Calculated properties

GGA-PBE run on Sc6InAlN8 (Pmmm), -0.75% uniaxial strain along [100] finished: electron effective mass m* = 0.26 m₀
GGA-PBE run on cubic Ba2PbTiO6 (Fm-3m, No. 225) finished: electron effective mass m* = 0.38 m₀